Computed values

When PdFeCu3Ni2 (P1) is calculated with HSE06 hybrid DFT (remark: doubtful: it includes the strain energy of another functional's geometry), the energy of mixing ΔE_mix (reference states: PdCu4Ni2 and PdFe4Ni2, both in space group P-1) is -69.19 meV/atom.